Simulation summary

Calculations on a freestanding sheet of HfTeSe4 [P2/m] (1-layer slab) with r²SCAN+D3(BJ) (remark: doubtful) yield an electron band mass of 0.17 m₀.
Calculations on YCuOSe [P4/nmm] with LDA yield an electron band mass of 0.21 m₀.
With PBEsol, we obtain for InGaAl8P8Sb2 [C2] an electron band mass of 0.37 m₀.
Calculations on Sr2SiO4 [P2_1/m] with SCAN+rVV10 yield an electron band mass of 0.46 m₀.
With r²SCAN, we obtain for Zn2SrF6 [P-31m] an electron band mass of 0.53 m₀.
With HSE12, we obtain for NbSe2Cl2 [P-1] (remark: doubtful) an electron band mass of 1.22 m₀.
With PBEsol, we obtain for YScAl4N6 [Pm] an electron band mass of 0.32 m₀.
With r²SCAN, we obtain for In4SiCS2 [I-42m] an electron band mass of 0.09 m₀.
Calculations on Sb6S4Te5 [Cm] with LDA (remark: doubtful: the gap is so narrow that the bands may be inverted) yield an electron band mass of 0.17 m₀.
With PBEsol, we obtain for Sn2AlNaO6 [R3] an electron band mass of 0.28 m₀.
With r²SCAN, we obtain for AuKC2 [P4_2/mmc] an electron band mass of 0.28 m₀.
With HSE06, we obtain for HgGa2Se2 [C2/m] (remark: doubtful) an electron band mass of 0.25 m₀.